Calculated properties

When cubic MnBe in No. 221 is calculated with r2SCAN meta-GGA, the shear modulus is 109 GPa and the Young's modulus is 262 GPa.
We ran r2SCAN meta-GGA on monoclinic Hf$_{2}$Zr$_{2}$TiC$_{3}$N$_{2}$ in No. 8 and found that its shear modulus is 190 GPa and its Young's modulus is 456 GPa.
We ran r2SCAN+rVV10 on tetragonal BiScSnO$_{6}$ in No. 102 and found that its shear modulus is 84 GPa and its Young's modulus is 220 GPa.
When tetragonal K$_{2}$YHfAu$_{4}$ in No. 123 is calculated with DFT (PBEsol), the shear modulus is 21 GPa and the Young's modulus is 54 GPa.
When tetragonal CoNiPt$_{2}$ in No. 123 is calculated with r2SCAN meta-GGA, the shear modulus is 104 GPa and the Young's modulus is 271 GPa.
We ran r2SCAN+rVV10 on Ge9As in R3m and found that its shear modulus is 50 GPa and its Young's modulus is 119 GPa.
When monoclinic Na(NH$_{3}$)I in No. 11 is calculated with r2SCAN+rVV10, the shear modulus is 6 GPa and the Young's modulus is 15 GPa.
We ran r2SCAN+U on CuNiVO4 in Imma and found that its shear modulus is 48 GPa and its Young's modulus is 131 GPa.
We ran DFT (PBEsol) on rhombohedral Hf$_{8}$BC$_{3}$N$_{4}$ in No. 166 and found that its shear modulus is 187 GPa and its Young's modulus is 451 GPa.
When Bi4MgS7 in C2/m is calculated with r2SCAN+rVV10, the shear modulus is 26 GPa and the Young's modulus is 66 GPa.
When monoclinic Bi$_{31}$TcAs$_{16}$TeS$_{31}$ in No. 6 is calculated with r2SCAN+rVV10, the shear modulus is 21 GPa and the Young's modulus is 53 GPa.
When K2BaO2 in P-3m1 is calculated with r2SCAN+rVV10, the shear modulus is 21 GPa and the Young's modulus is 53 GPa.
In experiments on Al2O3 (R-3c), the Young's modulus is 390 GPa (99.5% Al2O3 ceramic). In experiments on Al2O3 (phase not stated), the shear modulus is 154 GPa (296 K, fiber, 20 um diameter). We ran r2SCAN meta-GGA on theta-Al$_{2}$O$_{3}$ and found that its shear modulus is 113 GPa and its Young's modulus is 287 GPa.
We ran r2SCAN meta-GGA on monoclinic Mg$_{5}$Ag$_{9}$ in No. 8 and found that its shear modulus is 30 GPa and its Young's modulus is 80 GPa.
We ran r2SCAN meta-GGA on hexagonal Zr$_{2}$SbN$_{2}$ in No. 194 and found that its shear modulus is 32 GPa and its Young's modulus is 90 GPa.
When Bi10MnTe7 in C2/m is calculated with r2SCAN+rVV10, the shear modulus is 21 GPa and the Young's modulus is 53 GPa.
We ran r2SCAN meta-GGA on K2NiF4-type Ca$_{2}$GeO$_{4}$ in No. 139 and found that its shear modulus is 96 GPa and its Young's modulus is 239 GPa.
When RhCu3Be4 in P4/mmm is calculated with r2SCAN meta-GGA, the shear modulus is 87 GPa and the Young's modulus is 223 GPa.
When orthorhombic Zr$_{5}$TaSb$_{3}$ in No. 71 is calculated with r2SCAN meta-GGA, the shear modulus is 41 GPa and the Young's modulus is 110 GPa.
We ran r2SCAN meta-GGA on cubic Zr$_{3}$Al$_{2}$O in No. 213 and found that its shear modulus is 92 GPa and its Young's modulus is 227 GPa.
When hexagonal Nb$_{3}$IrB$_{4}$ in No. 187 is calculated with r2SCAN meta-GGA, the shear modulus is 153 GPa and the Young's modulus is 388 GPa.
When cubic Zn$_{3}$Sn$_{5}$Ge$_{2}$P$_{6}$ in No. 217 is calculated with r2SCAN meta-GGA, the shear modulus is 41 GPa and the Young's modulus is 103 GPa.
We ran r2SCAN meta-GGA on orthorhombic Y$_{12}$Co$_{5}$Al in No. 71 and found that its shear modulus is 31 GPa and its Young's modulus is 79 GPa.
We ran r2SCAN+rVV10 on SnSiF6 in R-3 and found that its shear modulus is 14 GPa and its Young's modulus is 36 GPa.